With TASK, we obtain for a vacant As site near the interface of Al<sub>2</sub>O<sub>3</sub> with As-terminated In<sub>0.5</sub>Ga<sub>0.5</sub>As(001) (1.1 Å into the In0.5Ga0.5As from interface 1, the upper As-terminated (001) face of In0.5Ga0.5As against Al2O3, at a site bonded to 1 Al + 1 Ga + 1 In) (remark: one site in one model; a metastable level in HSE06; not converged with the cell's size; the same calculation in HSE06 missed its lab check) a transition level above valence band of In0.5Ga0.5As (+3/+2) of 0.24 eV. With HSE06, we obtain for a V_As–H complex near the pseudomorphic In<sub>0.5</sub>Ga<sub>0.5</sub>As/InP(001) interface (located in In<sub>0.5</sub>Ga<sub>0.5</sub>As, interface 1 at a distance of 0.8 Å) (remark: one site in one model; a metastable level; its depth differs with its charge; this method missed its lab check) a transition level above valence band of In0.5Ga0.5As (+2/+1) of 0.48 eV. Calculations on an As vacancy near the interface of pseudomorphic In<sub>0.5</sub>Al<sub>0.5</sub>As on In<sub>0.5</sub>Ga<sub>0.5</sub>As(001) (d<sub>int</sub> = 3.7 Å in In<sub>0.5</sub>Ga<sub>0.5</sub>As (interface #1), 1NN shell: 2 Ga, 2 In) with TASK (remark: one site in one model; a metastable level in HSE06; not converged with the cell's size; the same calculation in HSE06 missed its lab check) yield a transition level above valence band of In0.5Ga0.5As (0/-1) of 0.71 eV.